Calculated properties

Within rev-vdW-DF2, Ba1 P1 Pd1 (P$\bar{6}$m2) (remark: doubtful) is found to have an electronic DOS in a window of about ±0.4 eV centered on the Fermi energy of 0.712 states/eV per atom.

Within AM05, a neutral copper-on-tin antisite defect ($\mathrm{Cu_{Sn}}$) (site 2 of 5) in Au1 Bi1 Cu5 Sn5 (P1) (24-atom host supercell) is found to have an electronic DOS in a window of about ±0.4 eV centered on the Fermi energy of 0.361 states/eV per atom.

Ba2 Cu1 Ir1 O6 (I4/m) was studied in N12 (remark: doubtful), where its electronic DOS in a window of about ±0.4 eV centered on the Fermi energy equals 0.499 states/eV per atom and its maximum spin magnetic moment on a single atom equals 1.261 Bohr magnetons.

Within DFT-r2SCAN, Al6 Cu1 Ni1 Rh4 (C2/m) (remark: doubtful: the cells may differ in a second way, such as a distortion that only some of them made, so their differences needn't come from the stated change) is found to have an electronic DOS in a window of about ±0.4 eV centered on the Fermi energy of 0.372 states/eV per atom.

Ag3 Co5 (Cmmm) was studied in DFT-PBEsol, where its electronic DOS in a window of about ±0.4 eV centered on the Fermi energy equals 1.232 states/eV per atom, its spin polarization near E$_F$ equals -75.37 %, its maximum spin magnetic moment on a single atom equals 1.723 Bohr magnetons, its magnetocrystalline anisotropy K per atom (K > 0 for an easy axis) equals 0.017 meV atom⁻¹, its magneto-crystalline anisotropy energy (MAE) per volume (positive values favour an easy axis) equals 0.208 MJ/m³ and its M$_{orb}$ for the most magnetic atomic species equals 0.110 Bohr magnetons.

V (Im-3m) was studied in optB88-vdW, where its electronic DOS in a window of about ±0.4 eV centered on the Fermi energy equals 1.644 states/eV per atom.

A neutral Hf vacancy (site 1 of 4) in Hf6Zr2CN7 (Pmmm) (32-atom cell) was studied in HISS, where its electronic DOS in a window of about ±0.4 eV centered on the Fermi energy equals 0.201 states/eV per atom.

The neutral sulfur vacancy ($\mathrm{V_{S}}$) (next to 3 Ta) in Hf1 S2 Ta1 Te2 (P3m1) (24-atom host supercell) was studied in rMS-RPBEl, where its electronic DOS in a window of about ±0.4 eV centered on the Fermi energy equals 0.360 states/eV per atom.

Within DFT-HSE06, a cadmium-on-aluminum substitution ($\mathrm{Cd_{Al}}$) in Al1 Cu4 Zr1 (F$\bar{4}$3m) (25% Cd-doped) is found to have an electronic DOS in a window of about ±0.4 eV centered on the Fermi energy of 0.379 states/eV per atom.

A neutral gallium-on-zirconium antisite defect ($\mathrm{Ga_{Zr}}$) (site 1 of 2) in Ga1 N2 Sn1 Zr4 (P$\bar{6}$m2) (32-atom host supercell) was studied in DFT-PBEsol, where its electronic DOS in a window of about ±0.4 eV centered on the Fermi energy equals 0.413 states/eV per atom.

Within r2SCAN+SOC, a hafnium-on-titanium substitution ($\mathrm{Hf_{Ti}}$) (12-fold site) in Cu1 Ga2 Ti6 (P$\bar{6}$2m) (1 out of 18) is found to have an electronic DOS in a window of about ±0.4 eV centered on the Fermi energy of 1.038 states/eV per atom.

Within r2SCAN+SOC, C5 Mo1 Ta2 Zr2 (Imm2) is found to have an electronic DOS in a window of about ±0.4 eV centered on the Fermi energy of 0.330 states/eV per atom.